Calculated properties

r²SCAN gives SrCaNi4Sn2 (P-6m2) a lattice constant a of 4.338 Å and a lattice constant c of 10.13 Å.

r²SCAN predicts that KMnSbCl6 (P312) has a largest spin moment on one atom of 4.527 μB.

LDA gives β-quartz GeO2 (P6222) (remark: doubtful) a hole mass (harmonic mean over directions) of 2.980 m_e.

r²SCAN predicts that substitutional Nb on the Zr site in Zr2CoZn (P4/mmm) (1/16 substitution) has a density of states within about 0.4 eV of the Fermi level of 0.596 states/eV per atom, a net spin moment of the cell of 0.000 μB and a largest spin moment on one atom of 1.627 μB.

HSE12 predicts that Hf2ZrNi (P4/mmm) has a calculated band gap of 0.00 eV.

GW (G₀W₀@PBEsol) predicts that Br substituting for I in CsCaI3 (R-3c) (1 in 18) (remark: doubtful: the cells may differ in a second way, such as a distortion that only some of them made, so their differences needn't come from the stated change) has a calculated widest gap near the Fermi level of 5.771 eV and a calculated gap between filled and empty levels of 5.771 eV.

HISS predicts that the (100) surface of Cd3Hg2S4Se (I-4m2) (4.2 Å film) (remark: doubtful: it includes the strain energy of another functional's geometry) has a surface energy of 0.28 J/m².

PBEsol+SOC gives the fcc neptunium dihydride (111) surface (14.8 Å thick film) (remark: not the ground state; doubtful: differences from other cells or methods may come from unequal k-meshes, smearings or other settings) a net moment of 1.17 μB per atom.

BEEF-vdW predicts that MgSn2 (R32) (remark: doubtful) has a density of states within about 0.4 eV of the Fermi level of 0.443 states/eV per atom.

HSE06 gives a neutral native Ge interstitial in GeSi8C (Imm2) (pure-element reservoirs, 50-atom supercell) (remark: doubtful: it includes the strain energy of another functional's geometry) a defect formation energy of -1.15 eV.

r2SCAN+SOC gives Nb3As2P (Imm2) a density of states within about 0.4 eV of the Fermi level of 0.244 states/eV per atom.

r2SCAN+D3(BJ)-ATM predicts that substitutional Ga on the In site (site 2 of 3) in In5Se6 (C2/m) (1/15 substitution) has a substitution energy of 0.47 eV.

r2SCAN+D4 gives substitutional Sb on the Te site in CsRbTe (P4/nmm) (1/8 substitution) a net spin moment of the cell of 1 μB and a largest spin moment on one atom of 0.682 μB.

LAK predicts that a (110) slab of anatase (titanium dioxide) (5.3 Å thick film) has an ionization potential of 7.61 eV. Experiment gives TiO2 (anatase, I41/amd) an ionisation energy of 7.3 eV (valence band maximum relative to vacuum).

HSE06 gives the ScZrGa4 (010) surface (Imm2) (9.8 Å thick film) a work function of 4.25 eV.

r2SCAN+D4 predicts that a neutral vacancy on the Ag sublattice (site 5 of 6) in BaAg10Zn2 (P-1) (cell size N_atoms = 26) has a density of states within about 0.4 eV of the Fermi level of 0.317 states/eV per atom.

r²SCAN gives substitutional F on the O site (next to 3 Na, 2 Ni and 1 Pb) in Na2NiPbO4 (P2/m) (6.25% F substitution) a net spin moment of the cell of 8.944 μB and a largest spin moment on one atom of 1.686 μB.

PBEsol predicts that substitutional Fe on the Zn site in pyrite-type zinc peroxide (12.5% Fe substitution) has a net spin moment of the cell of 4 μB and a largest spin moment on one atom of 3.416 μB.

MACE-MPA-0 (machine-learned potential) gives the (110) surface of Nb3Ni2 (I4/mmm) (4.5 Å film) a surface energy of 1.98 J/m².

r2SCAN+SOC gives SrLaAuSTe2 (Cmcm) a calculated band gap of 0.98 eV.

HSE12s predicts that a slab cut parallel to the (10-10) plane of Sc3Ga (slab thickness of about 11 Å) has a density of states within about 0.2 eV of the Fermi level of 1.057 states/eV per atom.

optB88-vdW predicts that the Cu2HfS3 (010) surface (P2_1/m) (5.5 Å thick film) has an electron affinity of 5.09 eV.

PET-OMat-S (machine-learned potential) gives LaRhNiP2 (P4/nmm) a bulk modulus of 141 GPa.

PBEsol predicts that substitutional Se on the O site (next to 2 Ta) in Sr2TaNb4O9 (P4/mmm) (1/18 substitution) has a substitution energy of 4.21 eV.